First-principles data

## WC-type vanadium mononitride (P-6m2), +1% uniaxial strain parallel to [1-100]
PBEsol results
remark: without LO-TO splitting
top optical phonon: 605 cm⁻¹